Calculated properties

SCAN+rVV10 run on nickel germanide (Ni7Ge) (P-6m2), Ni-site Co (Co_Ni) (site 1 of 3), 7.14% Co doping finished: DOS near EF (about ±0.4 eV) = 0.916 states/eV per atom, spin polarisation in the vicinity of the Fermi level = -57.05 %, net spin magnetization integrated over the cell = 8.97 μB, maximum spin magnetic moment on a single atom = 2.078 μB